Computed values

AlNi2Lu2 (Immm) by r2SCAN meta-GGA (remark: not checked against measurements) -> electron-phonon coupling constant λ 0.295, transport electron-phonon coupling constant λ_tr (along a) 0.293, transport electron-phonon coupling constant λ_tr (along b) 0.308, transport electron-phonon coupling constant λ_tr (along c) 0.334, logarithmic average phonon energy ω_log 14.9 meV
molybdenum monoboride (MoB) (I4_1/amd) by r2SCAN meta-GGA (remark: not checked against measurements) -> electron-phonon coupling constant λ 0.403, transport electron-phonon coupling constant λ_tr (along a) 0.434, transport electron-phonon coupling constant λ_tr (along c) 0.390, logarithmic average phonon energy ω_log 32.0 meV